First-principles data

Crystal	Symmetry	Method	Result
CsTlGeBr$_4$	#107	r2SCAN+rVV10	electron effective mass in the ab plane 0.17 m₀; electron mass parallel to the c-axis 10 m₀
FeCoP	#189	r²SCAN	V$_{zz}$ at the Fe nucleus -1.38 ×10²¹ V/m²; EFG asymmetry parameter η at the Fe site 0.05; V$_{zz}$ at the Co nucleus 7.38 ×10²¹ V/m²; EFG asymmetry parameter η at the Co site 0.91; magnitude of the Co quadrupole coupling constant 75.0 MHz; highest nuclear quadrupole resonance frequency of cobalt 14.6 MHz
RuIr$_4$	#87	r²SCAN	stiffness coefficient c$_{11}$ 666 GPa; stiffness coefficient c$_{12}$ 207 GPa; stiffness coefficient c$_{13}$ 244 GPa; stiffness coefficient c$_{33}$ 631 GPa; stiffness coefficient c$_{44}$ 289 GPa; stiffness coefficient c$_{66}$ 251 GPa
CsRe$_3$S$_4$Br$_2$	#14	r2SCAN+rVV10	V$_{zz}$ at the Cs nucleus -5.33 ×10²¹ V/m²; EFG asymmetry parameter η at the Cs site 0.76; magnitude of the Cs quadrupole coupling constant 0.442 MHz; highest nuclear quadrupole resonance frequency of cesium 0.089 MHz